According to GGA-PBEsol, Sc₂CrCo₉ (P4/mmm, #123) (remark: doubtful) has a calculated band gap of 0.00 eV.

According to GGA-PBEsol, Pt2Co5Ni3 (P3m1) (at 10 GPa) has a lattice constant a of 2.546 Å, a lattice constant c of 19.95 Å, a density of 12.77 g/cm³, a mean distance to the nearest neighbour of 2.419 Å, a shortest distance from Pt to its first shell of neighbours of 2.546 Å and a longest distance from Pt to its first shell of neighbours of 2.623 Å.

According to PET-MAD-S 1.6 (machine-learned potential), NbW₄Si₃C₈ (P3m1, #156) has an elastic constant C44 of 57.84 GPa, a Poisson's ratio (Hill average) of 0.335, a longitudinal speed of sound in a polycrystal of 6.169 km/s, a transverse speed of sound in a polycrystal of 3.072 km/s and an elastic Debye temperature of 449.3 K.

According to PET-OMat-S (machine-learned potential), Rh2O3(II)-type Fe₂O₃ (Pbcn, #60) (+1% uniaxial strain along [100], other dimensions held) has an energy relative to the unstrained cell of 0.924 meV/atom and a uniaxial stress, positive in tension of 2.823 GPa.